{"formula": "rhombohedral SrSn4(PO4)6", "sg": "#148", "xc": "r²SCAN", "compression modulus [GPa]": 70}